Calculated properties

Within Boltzmann equation in PET-MAD, on a structure that the potential relaxed and DFT didn't, KSi2As3 [C2/c, no. 15] (temperature: 300) is found to have a κC/(κP + κC) at 300 K (phonon BTE, ML potential) of 17.60 %, a relative contribution of four-phonon processes to the scattering of heat-carrying modes at 300 K, from the Boltzmann transport equation with a machine-learned potential of 11.7 %, a phonon mean-free-path at a normalised accumulated thermal conductivity of 0.5 at 300 K (Peierls–Boltzmann equation, ML interatomic potential) of 17.0 nm, a phonon thermal conductivity along a at 300 K from the BTE with MLIP force constants of 2.26 W/(m·K), a MLIP-based phonon thermal conductivity in the b direction at 300 K from Boltzmann transport theory of 2.28 W/(m·K) and a κL,c(300 K) from MLIP + phonon BTE of 0.59 W/(m·K).
MgZnF4 [I-4m2] was studied in r²SCAN, where its density ρ equals 3.70 g cm⁻³, its formation energy with respect to competing phases equals 43 meV atom⁻¹ and its cohesive energy Ec equals 4.29 eV atom⁻¹.
Within r²SCAN, GaHgF5 [C2/c, no. 15] is found to have a total magnetic moment per atom of 0.00 μB per atom.
Within Boltzmann equation in PET-MAD, on a structure that the potential relaxed and DFT didn't, LaB3O6 [Pca21] (temperature: 300) is found to have an average lattice thermal conductivity at 300 K from the Boltzmann transport equation with a machine-learned potential of 5.78 W/(m·K), an average lattice thermal conductivity without isotope scattering at 300 K from the Boltzmann transport equation with a machine-learned interatomic potential of 5.84 W/(m·K), a mode-averaged relative phonon linewidth ⟨Γ/ω⟩ (MLFF + BTE, 300 K) of 1.02 %, a κC/(κP + κC) at 300 K (phonon BTE, ML potential) of 8.28 %, a relative contribution of four-phonon processes to the scattering of heat-carrying modes at 300 K, from the Boltzmann transport equation with a machine-learned potential of 3.0 % and a phonon mean-free-path at a normalised accumulated thermal conductivity of 0.5 at 300 K (Peierls–Boltzmann equation, ML interatomic potential) of 19.4 nm.